Computed values

Within rev-vdW-DF2 with spin-orbit coupling, 4L GaS (AbbA/BccB/AbbA/BaaB) (bottom-up stacking notation, uppercase anions) (remark: not checked against measurements) is found to have a highest valence-band energy minus the top-side vacuum energy, at 0.10 of the way from the Γ point to the K point of -5.915 eV, a layer 1 character of the valence-band maximum (bottom layer = 1) of 14 %, a layer 2 character of the valence-band maximum (bottom layer = 1) of 38 %, a layer 3 character of the valence-band maximum (bottom layer = 1) of 35 %, a layer 4 character of the valence-band maximum (bottom layer = 1) of 12 % and a vacuum-aligned CBM at the Gamma point (top-side vacuum reference) of -4.166 eV.

Within LDA, a bilayer of GaSe-type GaInTe2 (Te-Ga-In-Te from the bottom) in AbbA BccB stacking (bottom-up stacking notation, uppercase anions) (remark: not checked against measurements) is found to have an energy of the valence band top measured from the vacuum level above of -5.205 eV and an energy of the conduction band bottom with the top-side vacuum level set to zero of -4.394 eV.